With r²SCAN, we obtain for orthorhombic V2CrSi6 (C222) an a-axis length of 4.474 Å, a unit-cell edge length b of 7.791 Å, a c of 6.301 Å, a theoretical density of 4.875 g cm⁻³ and an average nearest-neighbor distance of 2.456 Å.